Computed values

compound & space group & case & functional & result \\
\hline
C4H4Li2O6 & Cc, monoclinic & at a temperature of 300 K & r²SCAN+rVV10 & median speed (heat carriers along the worst direction) 1.3 km/s \\
BSeF & P3m1 & at 300 K & r²SCAN+rVV10 & median speed (heat carriers along the worst direction) 1.1 km/s \\
Ag2MnTeO6 & R3, rhombohedral & at a temperature of 600 K & r²SCAN+U & median speed (heat carriers along the best direction) 1.8 km/s \\
BiTa7O19 & P-6c2 & at 300 K & r2SCAN & median speed (heat carriers along the worst direction) 1.4 km/s \\
sodalite-type Cd4Al6O12S & - & at a temperature of 300 K & r2SCAN & median speed (heat carriers) 2.5 km/s \\
CaMnTi(PO4)3 & Cc, monoclinic & at a temperature of 300 K & r²SCAN+U & median speed (heat carriers) 2.7 km/s \\
YO(NO3) & Pcca, orthorhombic & at a temperature of 300 K & r²SCAN+rVV10 & median speed (heat carriers along the worst direction) 1.5 km/s; median lifetime (heat carriers along the worst direction) 4.7 ps \\
Ge3N4 & I-43d, cubic & at a temperature of 600 K & r2SCAN & median speed (heat carriers) 3.8 km/s \\